compound & case & method & remark & result \\
\hline
SnH(OH) + OH dissociation channel of the isolated SnH(OH)2 molecule & - & r²SCAN-D4//ωB97X-D3(BJ) & not checked against measurements & energy required to break the bond at T = 0 K 2.49 eV \\
gas-phase reaction AlH2(CH2CHCH2) → AlH + CH3CHCH2 & - & transition-state theory on r²SCAN-D4//PBE0-D3(BJ) with Lindemann falloff & the same calculation in ωB97M-V missed its lab check on main-group rates; the saddle lies below the separated products & log10(k_uni/s⁻¹) at 300 °C, 100 Pa N2 buffer gas 1.0 \\
gaseous GaMe3⁻ & doublet, anion of: trimethylgallium (TMGa) & ωB97X-D3(BJ) & the ion is at best metastable & ZPE 2.852 eV \\
bare W(110) slab & Mo atom (in C8H22MoN4; bonded to H and 4 N, and to 2 W of the surface) of reacted Mo(NMe2)4 (split into C8H22MoN4 (on W) and 2 × H (on W)), coverage 0.88 per nm² & PBEsol ΔSCF on r²SCAN+rVV10 geometries & not checked against measurements; other products may be lower; less sure for a transition metal in a compound & core-level Mo 3d5/2 binding-energy shift (relative to Mo bonded to 4 N in gaseous Mo(NMe2)4, after adding the adsorbate-free surface's work function) -0.32 eV \\